Computed values

ordered PbS0.25Te0.75 [No. 166] | r2SCAN | hole effective mass (harmonic mean over directions): 0.158 m0
C18H12N4 [P-1], at 1.5 GPa | PBEsol+D3 (remark: doubtful) | hole effective mass (harmonic mean over directions): 0.585 m0